crystal & symmetry & system & theory & remark & Zr-91 spin-dipolar hyperfine constant A_dip (A∥ = A_iso + 2A_dip) [MHz] \\
\hline
baddeleyite (ZrO2) & - & germanium-aluminum pair (GeZr–AlZr), charge 0, spin 1/2, about C1 symmetry, nucleus: Zr with 7 O at 2.03 to 2.29 Å, 2.21 Å from the atom with the most spin & r²SCAN on HSE06 geometries & a lower, rearranged state exists; the isotropic part lacks core polarization; in a test radical the isotropic part was over 25% off the all-electron value & -0.90 \\
beta-Ga2O3 & C2/m & Li on Ga's site next to Zr on Ga's site, charge +1, spin 1, on the Ga site with 4 O at a mean 1.84 Å and the Ga site with 6 O at a mean 2.00 Å, about C1 symmetry, nucleus: Zr with 6 O at 2.03 to 2.17 Å, part of the defect, 4.85 Å from the atom with the most spin & DD-PBE0 on HSE06 geometries & the isotropic part lacks core polarization & -0.05 \\
alpha-Al2O3 & R-3c & Ca on Al's site next to Zr on Al's site, charge +2, spin 1, about C1 symmetry, nucleus: Zr with 6 O at 2.00 to 2.10 Å, part of the defect, 5.35 Å from the atom with the most spin & PBEsol on HSE06 geometries & the isotropic part lacks core polarization & -0.06 \\
ordered Hf0.5Zr0.5O2 & Pc & tantalum-magnesium pair (TaHf–MgHf), polar orthorhombic phase, Hf and Zr in alternate (001) planes, charge 0, spin 1/2, about C1 symmetry, nucleus: Zr with 7 O at 2.02 to 2.28 Å, 2.28 Å from the atom with the most spin & HSE06 & the isotropic part lacks core polarization & -0.23 \\